Calculated properties

At the rev-vdW-DF2 level, the reaction MoNF* → MoF* + N* on Mo/N-terminated β-Mo2N(001) (remark: the surface itself rearranges) shows a Mo-N distance in the transition state (breaking bond) of 2.58 Å, a magnitude of the transition state's imaginary frequency (rigid slab) of 171 cm-1, a net Bader charge on the adsorbate in the transition state of -0.85 e and a zero-point correction to the forward barrier of -0.04 eV.